Calculated properties

| Compound | Symmetry | Case | Functional | Result |
|---|---|---|---|---|
| Ba3Sr4O7 | Immm | Se substituting for O (site 4 of 4), 1 in 14 | HSE | energy of substitution 2.17 eV |
| Pt$_4$Ni$_4$Ga | - | (100)-oriented film, thickness: approx. 8 Å, indexing: ordered cell, substitution: Fe for outermost Ni | HSE | calculated E$_g$ 0.00 eV |
| MnSe2O5 | C2/c | (001) surface, 5.1 Å film | r2SCAN+rVV10 | ionization potential 5.26 eV |
| L12 TiPd$_3$ | - | substitutional Cd impurity at the Pd site, site fraction 1/24 | PBEsol+SOC | near-Fermi-level density of states (DOS, window half-width ≈ 0.4 eV) 1.123 states/eV per atom |